Computed values

We ran GGA-PBEsol on the (100) facet of GeSc2Te4 [I-4m2] (5.8 Å film) and found that its electron affinity is 4.3 eV.
When a 2D sheet of InGeTe3 [R-3] (1 layer) is calculated with TM, the electron affinity is 4.2 eV.
When the (100) facet of FrLiHgSe2 [I-4m2] (4.4 Å film) is calculated with GGA-PBEsol, the electron affinity is 3.2 eV.
When the (11-20) facet of CsMnBiCl6 [P312] (13.7 Å film) is calculated with AM05, the electron affinity is 3.5 eV.
When the (010) facet of La2ScInO6 [P21/c] (11.3 Å film) is calculated with MS1, the electron affinity is 2.3 eV.
When the (111) facet of Cs2PoI6 [Fm-3m] (6.8 Å film) is calculated with GAM, the electron affinity is 4.0 eV.
When the (100) facet of Rb2TiCl4Br2 [I4/mmm] (14.3 Å film) is calculated with r²SCAN, the electron affinity is 4.9 eV.
We ran rMS-RPBEl on the (100) facet of LiCaBi [Pnma] (3.8 Å film) and found that its electron affinity is 1.7 eV.